According to hybrid DFT (HSE06), lithium lead gallium telluride (Li$_{3}$PbGaTe$_{4}$) (P$\bar{4}$3m) has a computed E$_{g}$ (direct) of 1.153 eV.